DFT results

formula; space group; system; method; isomer shift against CaSnO3 or SnO2 (Sn) [mm/s]; quadrupole splitting (Sn) [mm/s]; field gradient Vzz (Sn) [×10²¹ V/m²]; field gradient's asymmetry (Sn)
CaPt2SnSi; P4/nmm; 119Sn Mössbauer spectrum; r2SCAN; 1.70; 0.94; -11.3; 0.00
In5Ga4Sn2; C2/m; 119Sn Mössbauer spectrum; r2SCAN; 2.62; 0.48; -5.74; 0.33